DFT-HSE06 gives PdSe (palladium(II) selenide) in #186 (remark: doubtful: it includes the strain energy of another functional's geometry) an E_form of -0.10 eV per atom.
SevenNet-0 (machine-learned potential) gives Cu₃Lu₃SeS₅ in #157 ([11̄00]–[112̄0] shear strain: +3%) an E_strained − E_unstrained of 1.949 meV atom⁻¹ and a tangential stress of 1.032 GPa.
PET-OMat-S (machine-learned potential) predicts that Au₇Si (gold silicide) in #225 has a B_0 of 132 GPa.
DFT-PBEsol gives Mn₂Sc₂CSi₂ in #12 (spin polarisation off) an atomic volume of 13.6 A^3/atom.
HLE16 predicts that SrCu₂O₂ (strontium copper oxide) in #141 (+2% biaxial strain parallel to (100)) has an average electron effective mass of 0.80 m_e.
SevenNet-0 (machine-learned potential) predicts that InGeTe₂ in #123 has a B_0 of 51 GPa.
DFT-PBEsol predicts that the Li-Mg-Ni-Ag compound Li₇Mg₅Ni₄Ag₂ in #8 has a DOS near E_F (about ±0.4 eV) of 0.415 states/eV per atom.
r²SCAN+SOC gives B₂AsSb in #160 a theoretical direct gap E_g,dir of 1.206 eV.
MACE-MPA-0 (machine-learned potential) gives Co₂FeSi (cobalt iron silicide) in #225 ([001]–[110] shear strain: +5.4%) an E_strained − E_unstrained of 15.35 meV atom⁻¹ and a tangential stress of 8.230 GPa.
DFT (LDA) predicts that C₂₀H₁₆ in #2 (at 1.5 GPa) has an average electron effective mass of 3.73 m_e.
HSE06+D3(BJ) gives H₅AsCl₂ in #44 an atomic volume of 18.8 A^3/atom.
PET-OMat-S (machine-learned potential) predicts that Ge₂SnSeTe₂ in #71 has a B_0 of 45 GPa.
vdW-DF3-opt2 gives Zr₆PdSe₂ (zirconium palladium selenide) in #189 (at 10 GPa) an atomic volume of 18.5 A^3/atom.
vdW-DF-cx gives NaSbV₄O₁₂ in #2 (+2% biaxial strain parallel to (001)) an average electron effective mass of 3.20 m_e.
optB88-vdW predicts that CdPbTe2 in P4/mmm has an atomic volume of 32.0 A^3/atom.
PET-OMat-S (machine-learned potential) gives CoP₂ (cobalt diphosphide) in #205 (remark: without LO-TO splitting) a highest optical phonon frequency at Γ of 414 1/cm.
DFT-PBEsol gives FePt4Ni2Pd in Pm a magnetic moment per atom of 0.73 μ_B/atom.
EAM (force field) gives the Fe-Co-Pd compound FeCo₉Pd₂ in #156 an atomic volume of 11.9 A^3/atom.
DFT-PBEsol gives the Fe-Mn-Pd-Ni compound Fe₃Mn₂PdNi₆ in #25 (remark: doubtful) a magnetic moment per atom of 0.92 μ_B/atom.
DFT-HSE06 gives NaHTe in #11 an E_form of -0.45 eV per atom.
WC gives KInI₃ (potassium indium iodide) in #146 a m_h* (harmonic average over directions) of 0.801 m_e.
DFT-HSE06 gives WO₃ (tungsten(VI) oxide) in #113 (+0.5% biaxial strain parallel to (110)) a theoretical energy gap of 2.43 eV. In experiments on unstrained WO3 (phase not stated), the band gap is 2.7 eV (indirect, approximate).
DFT-HSE06 predicts that Sc₈Si₄TeSe₃ in #166 has a theoretical energy gap of 0.00 eV.
rMGGAC gives MoW3Se7Te in P3m1 a theoretical direct gap E_g,dir of 1.243 eV.
optPBE-vdW predicts that the Ti-Ru-Zn compound Ti₄RuZn in #123 has a DOS near E_F (about ±0.2 eV) of 0.715 states/eV per atom.
DFT-PBEsol gives the Fe-Co-Mn-Ni compound Fe₃CoMnNi in #99 (+1.6% biaxial strain parallel to (001)) a DOS near E_F (about ±0.2 eV) of 1.325 states/eV per atom, a degree of spin polarisation around E_F of -22.43 %, a largest on-site spin moment of 2.720 μ_B, an E_strained − E_unstrained of 2.005 meV atom⁻¹ and an average in-plane stress (tensile positive) of 2.099 GPa.
AM05 predicts that Tl2BiO5 in C2/c has a DOS near E_F (about ±0.4 eV) of 0.207 states/eV per atom.
r²SCAN+D3(BJ) predicts that VHf₂S₂Se₄ in #8 (cell parameters taken from Hf₂TaS₂Se₄) has a DOS near E_F (about ±0.2 eV) of 0.361 states/eV per atom, a degree of spin polarisation around E_F of 67.79 % and a largest on-site spin moment of 1.359 μ_B.
DFT-r2SCAN gives Co7Ni2Cu in P3m1 (at 12 GPa) a magnetic moment per atom of 1.36 μ_B/atom.
DD-PBE0 predicts that C₈H₃₂B₆CrO₂ in #14 (at 6 GPa) (remark: not the ground state; doubtful: the run may have ended in a false, metastable or unconverged electronic or spin state) has a theoretical energy gap of 4.72 eV.
DFT-HSE06 predicts that Pt₂NiPdGe₂ (platinum nickel palladium germanide) in #115 has a theoretical energy gap of 0.00 eV.
DFT-r2SCAN predicts that Pb7Bi2 in P-31m has a theoretical density of 10.98 g/cm^3.